Calculated properties

* BaGeB2Se6 (space group P1): r2SCAN meta-GGA root mean square displacement (RMSD) of B along the crystallographic a axis at 298 K 0.093 Å, rms displacement of B along the b axis at 298 K 0.099 Å, u_rms,∥c(B, 298 K) 0.098 Å, root mean square displacement (RMSD) of Se along the crystallographic a axis at 298 K 0.095 Å, rms displacement of Se along the b axis at 298 K 0.099 Å, u_rms,∥c(Se, 298 K) 0.097 Å